At the MS-PBEl level, CaYPd6Au4 [Immm, No. 71] shows a calculated bandgap of 0.00 eV.

According to DFT (PBEsol), Be3Cd2Zn2Se7 [R3m, No. 160] has a conduction-band effective mass of 0.14 m_0.

At the HISS level, AuAgIn3Sn [Pmm2] (at 1.5 GPa) shows a calculated bandgap of 0.00 eV.

According to revTPSS, LaRhGe [I41md, No. 109] has an electronic DOS in a window of about ±0.2 eV centered on the Fermi energy of 0.601 states/eV per atom.